First-principles data

With LAK on r2SCAN geometries, we obtain for a Zn atom (bonded to 4 O; 3.48 Å from the defect) at an O vacancy (charge 0; the missing O was bonded to 4 Zn; nearest metals Zn at 1.7 Å, Zn at 1.8 Å, Zn at 1.9 Å, Zn at 2.1 Å and Zn at 3.2 Å) in amorphous InZnO_x (In/Zn = 1/5) (remark: such values missed their lab check; a learned potential made the glass; it may ionize in a larger cell) a nuclear quadrupole coupling constant C_Q of ⁶⁷Zn of -16.2 MHz. With r2SCAN, we obtain for a Zn atom (bonded to 5 O; to 4 O without the defect; 2.31 Å from the defect) at interstitial H (charge -1; as a hydroxyl; nearest metals Zn at 2.3 Å, Zn at 2.3 Å, Ga at 2.4 Å, Zn at 2.4 Å and Zn at 2.6 Å) in amorphous GaZnO_x (Ga/Zn = 1/5) (remark: such values missed their lab check; a learned potential made the glass; it may ionize in a larger cell; metals trap two of the electrons, and in HSE06 such forms are almost never as stable as charge +1) a nuclear quadrupole coupling constant C_Q of ⁶⁷Zn of -20.2 MHz and an electric field gradient asymmetry parameter of 0.75.